compound  system  method  remark  log10 of the reactive uptake coefficient at 300 °C, excluding site blocking by the layer
dissociation of adsorbed BH3 into adsorbed BH2 and H on Cl-precovered Ru(0001) (6.9 Cl atoms per nm²)  supercell area of 1.02 nm²  harmonic transition-state theory on r2SCAN+rVV10//rev-vdW-DF2  the same calculation in rev-vdW-DF2 missed its lab check on clean surfaces' barriers; the saddle has no imaginary mode on a rigid slab; any barrier to entering the layer is left out; the saddle is mainly another motion than the bond's breaking  0.0
reaction Ir(EtCp)(chd)* → Ir(cyclo[C(CHCH3)CHCHCHCH])(chd)* + H* on Ir(211) precovered with 5.5 H per nm²  1.82 nm² cell, chd: 1,3-cyclohexadiene  harmonic transition-state theory on optB88-vdW//rev-vdW-DF2  the same calculation in rev-vdW-DF2 missed its lab check on clean surfaces' barriers; may be too fast, as any rise to the separated fragments isn't counted  0.0
reaction MoCp2Cl2* → MoCpCl2* + (Cp)* on Mo(110) precovered with 1.7 (Cp) per nm²  supercell area of 1.75 nm²  harmonic transition-state theory on r2SCAN+rVV10//rev-vdW-DF2  the same calculation in rev-vdW-DF2 missed its lab check on clean surfaces' barriers; the path may rise further; any barrier to entering the layer is left out; only an estimate, as no saddle converged; may be too fast, as any rise to the separated fragments isn't counted  0.0
reaction Rh(C2H4)2(Cp)* → Rh(C2H4)2* + (Cp)* on Rh(211) precovered with 7.9 NH per nm²  supercell area of 1.78 nm²  harmonic transition-state theory on rev-vdW-DF2  this method missed its lab check on clean surfaces' barriers; any barrier to entering the layer is left out; may be too fast, as any rise to the separated fragments isn't counted  -7.7